First-principles data

cubic Lu3Au3Sb4 (I-43d, No. 220)
functional: r2SCAN, quasi-harmonic to first order
mean linear thermal expansion coefficient at 300 K from r2SCAN: 14.1 ×10⁻⁶ K⁻¹
r²SCAN mean coefficient of linear thermal expansion (CLTE) between 300 and 1000 K: 14.3 ×10⁻⁶ K⁻¹
Grüneisen γ (300 K, r²SCAN): 2.19
thermal pressure coefficient αK_T at 300 K calculated with r²SCAN: 3.76 MPa/K